Computed values

r²SCAN with the gap of HSE06, with independent particles gives MoSi2N4 in P6_3/mmc a film extinction coefficient at 248 nm of 1.19 and a film refractive index at 248 nm of 2.05.
r²SCAN with the gap of HSE06, with independent particles gives BiAuO2 in P2_1/m a film extinction coefficient at 248 nm of 1.52 and a film refractive index at 248 nm of 2.66.
r²SCAN, with independent particles gives Ba2SrOs3Ir3B6 in I-4m2 a film extinction coefficient at 248 nm of 1.63 and a film refractive index at 248 nm of 2.74.
r²SCAN, with independent particles gives ordered Ga0.5Al0.5O in R-3m a film extinction coefficient at 248 nm of 0.87 and a film refractive index at 248 nm of 1.50.
r²SCAN with the gap of HSE06, with independent particles gives TiSn3O5 in P4mm a film extinction coefficient at 248 nm of 0.99 and a film refractive index at 248 nm of 2.73.
r²SCAN with the gap of HSE06, with independent particles gives SrCa2MgTe4 in R-3m a film extinction coefficient at 248 nm of 1.94 and a film refractive index at 248 nm of 2.77.
r²SCAN, with independent particles gives Sc6HfTa2C6N3 in P-3m1 a film extinction coefficient at 248 nm of 1.55 and a film refractive index at 248 nm of 2.60.
r²SCAN with the gap of HSE06, with independent particles predicts that ordered Mg0.75Cd0.25O in Pmn2_1 has a film extinction coefficient at 248 nm of 0.29 and a film refractive index at 248 nm of 1.96.
r²SCAN with the gap of HSE06, with independent particles gives pyrochlore bismuth platinate a film extinction coefficient at 248 nm of 1.37 and a film refractive index at 248 nm of 3.35.
r²SCAN, with independent particles predicts that La2NiP2 in P6_3/mmc has a film extinction coefficient at 248 nm of 1.75 and a film refractive index at 248 nm of 2.29.
r²SCAN+U with the gap of HSE06, with independent particles gives Cu3Co2RhO6 in C2/m a film extinction coefficient at 248 nm of 1.04 and a film refractive index at 248 nm of 3.06.
r²SCAN with the gap of HSE06, with independent particles predicts that Cs4MgZn5Te8 in P-42m has a film extinction coefficient at 248 nm of 1.52 and a film refractive index at 248 nm of 2.80.